DFT-PBEsol predicts that the (11-20) surface of rhombohedral AlIn3P4 [R-3m] (7.6 Å thick) has an E_surf of 0.68 J/m2. vdW-DF2 gives the (100) surface of Co4Ni3 [Immm] (3.6 Å film) a vacuum work function of 4.89 eV.